{"formula": "α-cristobalite SiO2(101) with 4.9 single silanols per nm²", "case": "those unreacted O-H bonds that were held in place (1 per cell) around the step O-H* + RuCpEt(CO)2 → O-Ru(C5H5)(CO)2* + C2H6, 1.6 nm² cell", "xc": "finite-field PBEsol", "remark": "not checked against measurements; each bond is taken as a local mode", "ΣI_IR of their stretches (before the step, E ∥ surface normal) [km/mol]": 2}
{"formula": "H-saturated Si(100)-2×1 (two H per dimer, one on each Si)", "case": "those unreacted Si-H bonds that were held in place (7 per cell) around the step Si-H* + SiMe3(NMe2) → Si-SiMe3* + HNMe2, in-plane cell area of 1.2 nm²", "xc": "finite-field PBEsol", "remark": "not checked against measurements; the product may have lower forms; each bond is taken as a local mode", "total infrared stretching intensity after the reaction step, polarised perpendicular to the surface [km/mol]": 79}